r²SCAN gives an O atom (bonded to 1 Ga and 2 Zn; 3.70 Å from the defect) at an O vacancy holding one H (charge +1; as H on metal; the missing O was bonded to 1 Ga and 3 Zn; nearest metals Zn at 2.0 Å, Zn at 2.0 Å, Ga at 2.1 Å, Zn at 2.1 Å and Ga at 3.2 Å) in amorphous Ga-Zn oxide (Ga:Zn = 1:1) (remark: such values missed their lab check; a learned potential made the glass) a quadrupole coupling C_Q of ¹⁷O of 3.04 MHz and a field-gradient asymmetry η of 0.49. HSE06 on r2SCAN+rVV10 geometries predicts that a bilayer of WSiGeN4 (N-Si-N-W-N-Ge-N from the bottom) on WSi2N4 in AbBcBbA CbBaBbC stacking (sites labeled bottom to top, uppercase for anions and lowercase for cations, strained to the same lattice parameter) (remark: not checked against measurements) has a valence band maximum relative to the vacuum above (at Γ) of -5.972 eV, a share of the valence band maximum on layer 1 from the bottom of 30 %, a share of the valence band maximum on layer 2 from the bottom of 70 %, a conduction band minimum relative to the vacuum above (at K) of -3.533 eV, a share of the conduction band minimum on layer 1 from the bottom of 0.00 % and a share of the conduction band minimum on layer 2 from the bottom of 100 %. r²SCAN predicts that N on As's site at the Ga core of the Lomer edge dislocation in GaAs in F-43m (Burgers vector 1/2⟨110⟩, line along ⟨110⟩, glide plane (001), core structure: 5/7 ring, one defect per 16.0 Å of line) (remark: this method missed its lab check in Si; the clean dislocation would itself be charged; the crystal between the cell's cores is strongly sheared) has a binding energy to the dislocation (positive if they attract, charge 0) of 1.12 eV. RPBE//rev-vdW-DF2 gives the reaction AlH3(N(CH3)3)* → AlH2(N(CH3)3)* + H* on Mo(110) precovered with 2.3 acac per nm² (1.75 nm² cell, acac: acetylacetonate) (remark: the layer has a lower arrangement that the search missed) an energy of the transition state relative to the gas-phase reactant of -1.20 eV. HSE06 on r2SCAN geometries predicts that heavily sulfur-doped SiGe (F-43m, 1.5×10²¹ dopant atoms/cm³ on 6.25% of the germanium sites) (neutral dopants arranged periodically in an ordered alloy, fixed undoped r2SCAN cell, without spin-orbit interaction) (remark: not checked against measurements; its carriers are neither clearly free nor bound) has a shift of the valence band edge on doping (aligned at the host's cores) of -0.195 eV, a spectral weight kept by the valence band edge of 92 % and a share of the valence band edge on S of 2.6 %. transition-state theory on HSE06-D3(BJ)//r2SCAN+rVV10 predicts that the reaction Ge2H6(g) → GeH3* + GeH3* (dissociative adsorption) at the two atoms of one dimer (bare Si and bare Si) on otherwise H-terminated Si0.25Ge0.75(001)-(2×1), coherently strained to Si (−3.0% strain) (cell cross-section 2.36 nm² parallel to the surface) (remark: r2SCAN+rVV10 missed its lab check on barriers; a lower path may exist; one random arrangement of the alloy) has a log10 of the rate of crossing the barrier in s⁻¹ (from the gas at 1 Torr, per free site, 300 °C) of 2.3, a log10 of the rate of crossing the barrier in s⁻¹ (from the gas at 1 Torr, per free site, 400 °C) of 2.2, a log10 of the rate of crossing the barrier in s⁻¹ (from the gas at 1 Torr, per free site, 500 °C) of 2.1, a log10 of the rate constant of crossing the barrier in s⁻¹ (from the adsorbed state, 300 °C) of 7.3, a log10 of the rate constant of crossing the barrier in s⁻¹ (from the adsorbed state, 400 °C) of 8.0 and a log10 of the rate constant of crossing the barrier in s⁻¹ (from the adsorbed state, 500 °C) of 8.6. r2SCAN-D4//ωB97X-D3(BJ) predicts that the gas-phase dissociative ionization e⁻ + SeCl(NiPr2) → Se(NiPr2) + Cl⁺ + 2 e⁻ (remark: not checked against measurements) has a thermochemical threshold energy at 0 K of 15.56 eV. optB88-vdW on rev-vdW-DF2 geometries gives an ordered monolayer of the thiol C12H26S (R-SH → RS* + ½ H2, R = dodecyl) on clean TiC(100) surface (3.57 × 10¹⁴ molecules/cm², 1 per cell) (remark: not checked against measurements; noisy by about 0.05 eV) a work function of the uncoated surface of 4.71 eV. PBE0-D3(BJ)/SMD//B3LYP-D4 gives the aqueous cleavage of the Si-H bond of SiF3-H by HF with H3O⁺ (3 further explicit waters, etchant at 1 mol/L, its parts already together, associative path) (remark: this method missed its lab check) a Gibbs energy barrier at 25 °C (largest rise from the reactants or any minimum reached first) of 79.5 kJ/mol and a log10 of the Eyring rate per bond in s⁻¹ (25 °C, 1 mol/L of preassociated etchant) of -1.1. ωB97X-D3(BJ) gives the transition state for the gas-phase ligand-exchange reaction RuF5 + GeH4 → RuHF4 + GeH3F (2S+1 = 4) a Ru-F distance (breaking bond) of 1.95 Å, a Ru-F Mayer bond order (breaking bond) of 0.55, a Ge-H distance (breaking bond) of 1.88 Å, a Ge-H Mayer bond order (breaking bond) of 0.28, a Ru-H distance (forming bond) of 1.68 Å and a Ru-H Mayer bond order (forming bond) of 0.63. r2SCAN+rVV10 predicts that the etch step (*N)2(*NH)SiCl + H2O(g) → (*N)(*NH)SiCl(OH) + *NH (H2O breaking the Si-N back bond (to *N)) on β-Si3N4(0001) surface with 6.0 Cl atoms and 6.0 NH groups per nm² (computational cell spanning 1.50 nm² in the surface plane) has a zero-point correction to the activation barrier (from the adsorbed state) of -0.03 eV, a zero-point correction to the transition-state energy (relative to the separated reactants) of 0.00 eV, a zero-point correction to the adsorption energy before reaction of 0.03 eV and a zero-point correction to the reaction energy (from the separated reactants to the product) of 0.10 eV. HSE06 gives a complex of a Si atom occupying an Al lattice site and a vacancy on the La sublattice (Si_Al–V_La) in rhombohedral LaAlO3 (ground-state configuration in each charge state) (remark: rough, as the host's stress is far from linear; the supercell may bias an open shell's anisotropy; not checked against measurements) a lowest principal value of the elastic dipole (positive if it expands the crystal) (charge -1, Fermi level at the valence band top) of -12.6 eV, a middle principal value of the elastic dipole (positive if it expands the crystal) (charge -1, Fermi level at the valence band top) of -6.5 eV and a highest principal value of the elastic dipole (positive if it expands the crystal) (charge -1, Fermi level at the valence band top) of -4.1 eV. r²SCAN predicts that an O atom (bonded to 4 In; 2.90 Å from the defect) at interstitial H (charge -1; as a hydroxyl; nearest metals In at 2.6 Å, In at 2.7 Å, In at 2.7 Å, In at 2.7 Å and In at 2.9 Å) in glassy In2O3 (remark: not checked against measurements; a learned potential made the glass; it may ionize in a larger cell; metals trap two of the electrons, and in HSE06 such forms are almost never as stable as charge +1; without the cell's charged background, about 0.2 eV higher per unit of positive charge; with the core hole its sign may differ) has an initial-state O 1s binding-energy shift (relative to its element's mean in the defect-free film) of 0.30 eV and an initial-state O 1s binding-energy shift (relative to the same atom without the defect) of 0.07 eV. HSE06 (relaxed in HSE06) predicts that interstitial O in amorphous InGaZnO4 (cooled at 270 K/ps) (at a site where it rests at charge 0 as a peroxide ion, with O bonded to Ga at 1.84 Å, Zn at 2.01 Å, and O bonded to In at 2.13 Å, Fermi level at the conduction band minimum, against ½O2) (remark: a learned potential made the glass; not checked against measurements, and a related check on crystals missed; one site in one model) has a formation energy (charge -2) of -1.23 eV. rev-vdW-DF2//r2SCAN+rVV10 predicts that the reaction Hf(SCH3)2* + Cl* + CH3SH(g) → Hf(SCH3)3* + HCl(g) at a top Hf atom (originally bonded to 4 O and 3 Cl) on chlorinated (-111) facet of m-HfO2 carrying 9.2 Cl per square nanometre (simulation cell with a 1.31 nm² cross-section parallel to the surface) (remark: not checked against measurements; includes the strain of a crowded layer; may include a rearrangement of the surface) has a reaction energy of the ligand's uptake of 0.35 eV. r²SCAN gives a vacancy on the Ga site near the interface of Al2SiO5 and GaN (0001) (GaN (0001) Ga-face against Al2SiO5, interface 1, 6.1 Å into GaN, site bonded to 4 N) (remark: one site in one model; a metastable level in HSE06; the defect moves or rebonds away from this site; not converged with the cell's size; the same calculation in HSE06 missed its lab check) a transition level above valence band of GaN (+3/+2) of 0.46 eV. PBEsol gives planar-constrained hexagonal h-Zn0.67Mg0.33O doped with Zr on 2.08% of cation sites and charge-balanced by 2.08% cation vacancies (σ = 0, single SQS configuration, Zn30Mg16ZrO48) (remark: not checked against measurements) a lattice constant a of 3.441 Å and a lattice constant c of 4.407 Å. B3LYP-D4/C-PCM predicts that the third transition structure of aqueous HF2⁻ cleaving the Si-Ge bond of Si(GeH3)2(OH)-GeH3 (SiGe cluster model) with NH4⁺ present (3 further explicit waters, etchant at 1 mol/L, its parts already together, associative path; at this point: 2 H transfers) has a Si-Ge distance (bond to the leaving group) of 4.150 Å and a magnitude of the imaginary frequency of 1152 cm-1. PBEsol predicts that interstitial Cu at the (10-11) twin boundary in TaN with the WC structure (one segregated atom for every 0.90 nm² of boundary) (remark: not checked against measurements) has a Rice-Wang change in the work of separation per solute atom (negative if embrittling) (solute at its most stable site on either fracture surface) of -4.21 eV. r2SCAN with half a core hole predicts that the mean spectrum of 8 random O atoms in amorphous phase of In-Ga-Zn-O with 2:1:1 cation stoichiometry (pristine structure from quench run 7, 1 eV line broadening, absolute energy scale set by the measured peak of ZnO) (remark: such values missed their lab check; a learned potential made the glass) has an onset of the O K-edge absorption (where the cross-section reaches 0.25 Mb) of 531.76 eV, a centroid of the O K-edge absorption (over 528 to 548 eV) of 538.69 eV and a peak energy of the O K-edge absorption (the only peak) of 538.1 eV. r²SCAN gives a complex of an Al atom occupying a Si lattice site and a C atom occupying a Si lattice site (Al_Si–C_Si) in quartz (SiO2) in P3221, no. 154 (ground-state configuration in each charge state) (remark: the supercell may bias an open shell's anisotropy; not checked against measurements) a lowest principal value of the elastic dipole (positive if it expands the crystal) (charge 0) of -5.0 eV, a middle principal value of the elastic dipole (positive if it expands the crystal) (charge 0) of -1.6 eV and a highest principal value of the elastic dipole (positive if it expands the crystal) (charge 0) of 7.3 eV. r²SCAN predicts that a Si vacancy near the interface of pseudomorphic Si0.5Ge0.5 on Si(001) (4.8 Å into the Si from interface 1, at a site bonded to 4 Si, Fermi level at the VBM of Si0.5Ge0.5, against Si) (remark: one site in one model; a nearby site is lower; a lower state of another sort isn't counted; not checked against measurements) has a formation energy (charge +2) of 4.82 eV. r²SCAN predicts that Ti-doped Zn2SnO4 (P4122) with 3.12% of the Zn sites substituted (7.7×10²⁰ cm⁻³) (ordered neutral dopants, site CN = 6 (O neighbors), undoped-host lattice (r2SCAN), w/o SOC) (remark: not checked against measurements) has a Fermi level above the conduction band edge (undoped host with as many electrons in jellium) of 0.969 eV. r2SCAN-D4/SMD//B3LYP-D4 gives the aqueous cleavage of the Si-Ge bond of Si(OH)3-GeH3 (a cluster model of SiGe) by NH2O⁻ (3 further explicit waters, etchant at 1 mol/L, associative path) (remark: this method missed its lab check; ωB97M-V's barriers for Ge and SiGe are far above those from measured etch rates) a Gibbs energy barrier at 25 °C (largest rise from the reactants or any minimum reached first) of 43.0 kJ/mol and a log10 of the Eyring rate per bond in s⁻¹ (25 °C, 1 mol/L of etchant) of 5.3. LAK on r2SCAN geometries gives a Zn atom (bonded to 3 O; to 4 O without the defect; 2.29 Å from the defect) at an O vacancy holding one H (charge -1; as H on metal; the missing O was bonded to 4 Zn; nearest metals Zn at 1.7 Å, Zn at 2.0 Å, Zn at 2.3 Å, Zn at 2.7 Å and Zn at 3.3 Å) in a-GaZnO (Ga:Zn = 1:2) (remark: such values missed their lab check; a learned potential made the glass; it may ionize in a larger cell; metals trap two of the electrons, and in HSE06 such forms are almost never as stable as charge +1; includes a lasting rearrangement of the glass) a quadrupole coupling C_Q of ⁶⁷Zn of 46.2 MHz. HSE06 predicts that interstitial O atom in the vicinity of the a-HfO2/a-InGaZnO4 interface (4.5 Å deep in the amorphous InGaZnO4 measured from interface #2, number of bonds: 2 to O for charge +2 e, 1 to In and 2 to Zn for charge -2 e) (remark: one site in one model; this method missed its lab check) has an isotropic O-17 hyperfine coupling of the atom with the most spin (charge state +1) of -49.6 MHz. r²SCAN predicts that an O atom (bonded to 1 In and 2 Zn at 1.92 to 2.06 Å) in amorphous In-Ga-Zn oxide (In:Ga:Zn = 2:3:1) (defect-free, quenched sample 6) (remark: such values missed their lab check; a learned potential made the glass) has a quadrupole coupling C_Q of ¹⁷O of 3.78 MHz and a field-gradient asymmetry η of 0.52. r2SCAN+rVV10 predicts that an O atom (bonded to Ru, and to Si of the surface; one of 4 alike) of intact adsorbed RuO4 on uncovered (111) face of CoSi2 with a terminal silicon–cobalt–silicon trilayer (surface coverage 0.91 nm⁻²) (remark: partly dissociated, with a bond stretched by over 18%; may be in another magnetic state; at best metastable, as a reacted form is lower; a bond of the surface opens) has a bond length O-Ru of 1.97 Å, a bond length O-Si (to the surface) of 1.63 Å and a height above the adsorbate-free surface's top heavy atom of 1.5 Å. binary-encounter-Bethe (BEB) theory on G0W0 levels//ωB97X-D3(BJ) predicts that gaseous Zn(allyl)2 (name: bis(allyl)zinc) (remark: not checked against measurements) has an electron energy at the peak of the ionization cross section of 74 eV. DD-PBE0 on HSE06 geometries predicts that a Bi atom occupying a Si lattice site (Bi_Si) in sinoite (Si2N2O) (charge 0, spin 1/2, about C1 symmetry, nucleus: O with 1 Si at 1.63 Å and 1 Bi at 2.10 Å, with the most spin) (remark: the sign means little, as η is near 1) has a quadrupole coupling eQVzz/h of ¹⁷O of 4.48 MHz. PBEsol ΔSCF on r2SCAN+rVV10 geometries gives a Cl atom (bonded to W; one of 2 alike) of intact adsorbed WCl5 on Ru(0001), with a quarter layer of O in hcp hollows (2×2) (coverage 0.99 per nm²) (remark: its lab check passed, but had no case like this) a core-level Cl 2p3/2 binding energy (from the Fermi level, calibrated to one measured line) of 197.64 eV. ωB97M-V/SMD//B3LYP-D4 gives the first transition state in the aqueous cleavage of the Sn-O bond of SnF3-OSi(OH)3 (a cluster model of a silicate of Sn) by HF (3 further explicit waters, etchant at 1 mol/L, a path on which the metal first binds the new group; at this point: Sn-F forms) a Sn-O Wiberg bond order (bond to the leaving group) of 0.56, an intrinsic atomic orbital charge on the central Sn of 2.09 e, an intrinsic atomic orbital charge on the leaving O of -1.04 e and a Sn-F Wiberg bond order (forming bond) of 0.13.